First-principles data

* AuRb3I2(100) surface (I4/mmm), 5.1 Å thick: HSE06 theoretical min. direct gap 3.937 eV
* Ga2InSb3(110) surface (Cmc2_1), 13.0 Å thick: rMS-RPBEl (remark: doubtful: it includes the strain energy of another functional's geometry) surface energy 0.33 J m⁻²